An ultrathin sheet of W2S3Te was studied in r²SCAN (remark: doubtful), where its ionization energy equals 5.95 eV.